Calculated properties

## La$_3$CuAl$_3$Si$_2$ in P-62m, #189
DFT (LDA) results
ΔH$_f$: -0.56 eV/atom

## akimotoite (magnesium metasilicate) in R-3, #148, +1.5% uniaxial strain parallel to [0001]
PET-OMAD-S (machine-learned potential) results
strain energy: 2.007 meV/atom
uniaxial stress (+ tensile, − compressive): 4.787 GPa

## NbAg$_2$Au in I4/mmm, #139
MACE-MPA-0 (machine-learned potential) results
remark: doubtful: it relaxed to a cell whose proportions differ from the given one's by over 8%
bulk modulus B$_0$: 128 GPa

## Hf$_2$GePtS$_8$ in C2/m, #12
MACE-MPA-0 (machine-learned potential) results
volume per atom: 21.9 A^3/atom

## ZnMg$_4$Se$_2$Te$_3$ in I-4m2, #119
DFT-r2SCAN results
theoretical density: 3.943 g/cm³
avg. NN distance r$_{NN}$: 2.638 Å
cell parameter a: 4.378 Å
average nearest-neighbor distance at the 4-coordinate Mg site: 2.687 Å

## CaAu$_2$InS$_4$ in I-42m, #121
DFT-r2SCAN results
theoretical density: 6.436 g/cm³
avg. NN distance r$_{NN}$: 2.548 Å
cell parameter a: 6.936 Å
c-axis lattice parameter: 7.263 Å
average nearest-neighbor distance at the 4-coordinate Au site: 2.515 Å

## CaTi$_2$O$_5$ in C2, #5
r2SCAN0 results
volume per atom: 11.7 A^3/atom

## MgCd$_4$O$_5$ in I4/m, #87
vdW-DF results
calculated band gap: 0.20 eV